First-principles data

L12 PdCu3, (111) surface plane, d_slab = 4.2 Å by MEAM (force field) => surface energy 1.28 J/m²